Calculated properties

- Rb2YScS4 in #10: HSE density ρ 3.477 g/cm³, mean nearest-neighbor separation 2.820 Å, lattice constant a 6.857 Å, b 3.961 Å, c lattice constant 7.950 Å, ∠(a, c) of the conventional cell 106.7 deg
- diamond (C), under biaxial strain of +2.4% in the (110) plane: r²SCAN density ρ 3.372 g/cm³, mean nearest-neighbor separation 1.553 Å, shortest C–neighbor distance in the first coordination shell 1.553 Å, distance from carbon to the furthest atom in its first coordination sphere 1.580 Å, perpendicular strain ε_⊥ along the (110) normal -0.254 %; vs lab value: unstrained C (diamond, Fd-3m): density = 3.51 g/cm³ (type IIa)
- CdTa3B8 in #191: GGA-PBEsol density ρ 10.51 g/cm³, mean nearest-neighbor separation 2.022 Å, lattice constant a 3.067 Å, c lattice constant 14.39 Å, mean distance between the cadmium site and the 12 closest atoms 2.870 Å
- Al2CO in #122: r²SCAN density ρ 3.054 g/cm³, mean nearest-neighbor separation 1.922 Å, lattice constant a 4.409 Å, c lattice constant 9.173 Å, mean distance between the oxygen site and the 4 closest atoms 1.962 Å; vs lab value: Al2CO (wurtzite type, P63mc): density = 3.09 g/cm³ (X-ray density, x-ray diffraction)
- Mo5RuRhAl in #25: GGA-PBEsol density ρ 10.04 g/cm³, mean nearest-neighbor separation 2.481 Å, lattice constant a 4.875 Å, b 4.894 Å, c lattice constant 4.927 Å, mean distance between the rhodium site and the 12 closest atoms 2.747 Å
- ordered Cs2Te0.5Se0.5 in #123: HSE density ρ 3.714 g/cm³, mean nearest-neighbor separation 3.731 Å, lattice constant a 6.143 Å, c lattice constant 8.745 Å, mean distance between the cesium site and the 10 closest atoms 4.121 Å
- ordered Hf0.5Ti0.5NiSi4 in #10: r²SCAN density ρ 5.238 g/cm³, mean nearest-neighbor separation 2.360 Å, lattice constant a 6.360 Å, b 3.677 Å, c lattice constant 7.994 Å, ∠(a, c) of the conventional cell 105.4 deg
- ZnTiTa in #129: r²SCAN density ρ 9.885 g/cm³, mean nearest-neighbor separation 2.757 Å, lattice constant a 3.268 Å, c lattice constant 9.253 Å, mean distance between the zinc site and the 13 closest atoms 2.909 Å